DFT results

Crystal  Case  Method  Remark  Result
c-CH$_{2}$CH$_{2}$CHCHCH$_{2}$CHCHCH on IrAl(110) with mixed Al/Ir termination  -  rev-vdW-DF2  this method missed its lab check  energy of formation from CH$_{4}$(g) and H$_{2}$(g) 6.94 eV
amorphous HfO2 with 6.7 OH per nm²  C atom (bonded to 2 H, C and S) of intact adsorbed EtSH, coverage 0.84 per nm²  r²SCAN ΔSCF on r²SCAN+rVV10 geometries  not checked against measurements; one small patch, and a learned potential made the glass  core-level C 1s binding-energy shift (relative to C bonded to 2 H, C and S in gaseous EtSH) -1.13 eV; initial-state part of the C 1s shift (relative to C bonded to 2 H, C and S in gaseous EtSH) 0.32 eV; final-state (screening) part of the C 1s shift (relative to C bonded to 2 H, C and S in gaseous EtSH) -1.45 eV
the reaction Rh(acac)3* → Rh(CH3C(O)CHC(CH2)O)(acac)2* + H* on Rh(111)  acac: acetylacetonate  optB88-vdW//rev-vdW-DF2  this method puts whole depositions too far uphill  surface reaction energy ΔE, each adsorbate in its own cell -1.04 eV
amorphous In-Ga-Zn-O (In:Ga:Zn = 1:3:2)  Ga atom (bonded to 4 O; 3.39 Å from the defect) at interstitial H (charge -1; as H on metal; nearest metals Zn at 1.7 Å, Zn at 1.7 Å, Zn at 2.4 Å, Zn at 3.1 Å and In at 3.1 Å)  r2SCAN  not checked against measurements; a learned potential made the glass; usually not the lowest form at this charge; without the cell's charged background, about 0.2 eV higher per unit of positive charge; with the core hole its sign may differ  initial-state gallium 1s core-electron binding energy minus its mean value in the film without defects 0.25 eV; initial-state Ga 1s core-level binding energy shift relative to the same atom in the defect-free structure 0.12 eV
interstitial H atom near the interface of a Si$_{4}$O$_{5}$N$_{2}$ layer on Si(001)  0.4 Å into the Si from interface 2, bonded to 1 Si at charge +1, bonded to 1 Si at charge -1  HSE06  one site in one model; this method missed its lab check  E(+1/0) − E$_{V}$, with E$_{V}$ of Si 0.89 eV; energy from the +1/0 defect level up to the conduction band minimum of silicon 0.24 eV; (+1/0) charge transition level above the a-Si$_{4}$O$_{5}$N$_{2}$ VBM 3.10 eV; separation between the amorphous Si$_{4}$O$_{5}$N$_{2}$ conduction-band edge and the +1/0 trap level, E$_{C}$ − E$_{t}$ 2.91 eV; E(0/-1) − E$_{V}$, with E$_{V}$ of Si 1.03 eV; energy from the 0/-1 defect level up to the conduction band minimum of silicon 0.10 eV
elementary step IrCl(CO)* + * → Ir(CO)* + Cl* on Ir(111)  -  r²SCAN+rVV10//rev-vdW-DF2  this method puts whole depositions too far uphill  surface reaction energy ΔE, each adsorbate in its own cell 0.50 eV
gaseous IrF3(OH)  name: trifluoro(hydroxo)iridium  ωB97X-D3(BJ)  -  Ir Hirshfeld charge 0.64 e; minimum Hirshfeld charge on a single F atom -0.20 e; most positive Hirshfeld charge on a single F atom -0.17 e; Hirshfeld charge of the hydroxo ligand -0.05 e; Hirshfeld spin population on the Ir atom 2.07; lowest spin population on an individual fluorine atom from Hirshfeld analysis 0.19
amorphous In-Ga-Zn-O (In:Ga:Zn = 2:2:1)  Ga atom (bonded to 4 O; 3.45 Å from the defect) at interstitial H (charge -1; as a hydroxyl; nearest metals Ga at 2.4 Å, In at 2.6 Å, In at 2.7 Å, In at 3.2 Å and In at 3.2 Å)  r2SCAN  such values missed their lab check; a learned potential made the glass; metals trap two of the electrons, and in HSE06 such forms are almost never as stable as charge +1; includes a lasting rearrangement of the glass  ⁷¹Ga QCC (C_Q) -17.8 MHz; electric field gradient asymmetry parameter 0.64